1. NiAu (P4/nmm), (001) slab, 6.9 Å slab: r2SCAN+rVV10 E_vac − EF 5.03 eV
2. Ti5WGe2Si2 (Cmmm), (010) slab, 4.4 Å slab: HSE06 E_vac − EF 3.78 eV
3. MgSc2Hf (P4/mmm), (110) slab, 9.0 Å slab: MGGAC E_vac − EF 3.36 eV
4. Fe4GaAl5 (P4/mmm), (110) surface, 8.2 Å film: r2SCAN (remark: doubtful) E_vac − EF 4.46 eV
5. WTi2O6, thin (10-10)-oriented layer, slab thickness of about 13 Å, indexed in the ordered cell, Ti atoms nearest the surface replaced with Nb: LDA+U E_vac − EF 3.82 eV
6. TiCo6Al5 (Cmmm), (010) surface, 12.0 Å film: PBEsol E_vac − EF 4.96 eV
7. CaTi2Ga4 (I4/mmm), (100) surface, 10.2 Å film: HSE06 E_vac − EF 4.43 eV
8. Ca4ZnAl (P4/mmm), (110) surface, 10.4 Å film: WC E_vac − EF 2.98 eV
9. Ca4SnP (P4/mmm), (101) slab, 8.2 Å slab: r2SCAN+SOC E_vac − EF 1.91 eV
10. IrPdSi2 (P21/m), (010) slab, 3.5 Å slab: PBEsol E_vac − EF 4.71 eV
11. NiSn2 (Pnma), (010) surface, 4.0 Å film: r2SCAN E_vac − EF 4.55 eV
12. Ti3MoAl2 (P-3m1), (10-10) slab, 11.6 Å slab: r2SCAN E_vac − EF 3.98 eV
13. Nb5IrRh4 (P4/mmm), (101) surface, 5.6 Å film: EV93 E_vac − EF 3.50 eV
14. La2CoNiO6 (R-3), (11-20) slab, 5.4 Å slab: r2SCAN E_vac − EF 5.01 eV
15. BaNiGa2 (R-3m), (11-20) slab, 10.4 Å slab: PBEsol E_vac − EF 3.18 eV
16. Zr2CoGa (P21/m), (010) surface, 7.5 Å film: r2SCAN+rVV10 E_vac − EF 3.96 eV
17. Hf3Ru2Ir (P4/mmm), (101) slab, 9.2 Å slab: r2SCAN E_vac − EF 3.48 eV
18. Pt8Ge (I4/mmm), (100) slab, 8.3 Å slab: r2SCAN+SOC E_vac − EF 5.12 eV
19. UPtAl (P-62m), (10-10) slab, 11.9 Å slab: PBEsol E_vac − EF 3.14 eV
20. ScAuAgGa, thin (110)-oriented layer, roughly 9 Å in thickness, outermost Ag sites occupied by Li: r2SCAN E_vac − EF 2.94 eV
21. BaIn2Ga2 (I4/mmm), (100) slab, 4.7 Å slab: MS-B86bl E_vac − EF 3.41 eV
22. Ta5Nb2Co6 (R-3m), (10-11) slab, 12.6 Å slab: PBEsol E_vac − EF 4.31 eV
23. Ta2Co (I4/mcm), (100) slab, 6.1 Å slab: PBEsol E_vac − EF 3.71 eV
24. LaAu2ZnAl2 (P-3m1), (11-20) surface, 6.6 Å film: WC E_vac − EF 3.71 eV
25. BaSrPdGa (R3m), (11-20) slab, 8.9 Å slab: PBEsol E_vac − EF 2.89 eV
26. Ca6Pt5Au (Immm), (001) slab, 22.0 Å slab: r2SCAN+SOC E_vac − EF 2.95 eV
27. Mg3HfAu4 (P4/mmm), (110) surface, 4.6 Å film: HSE06 E_vac − EF 3.89 eV
28. Zr2PdGe2 (P4/mbm), (100) surface, 13.2 Å film: r2SCAN+D3(BJ)-ATM E_vac − EF 3.42 eV
29. Mg6Pd2Cu (P-3m1), (11-20) surface, 6.9 Å film: r2SCAN E_vac − EF 3.91 eV
30. Zr2PbC MAX phase, (11-20) slab, 6.7 Å slab: vdW-DF E_vac − EF 2.90 eV
31. ordered Sr2.5Ca0.5Zn2 (P4/mmm), (101) slab, 11.3 Å slab: r2SCAN+D3(BJ)-ATM E_vac − EF 3.02 eV
32. TaPt2S2Se4 (Cm), sheet, 1 layer: LDA (remark: doubtful) E_vac − EF 4.98 eV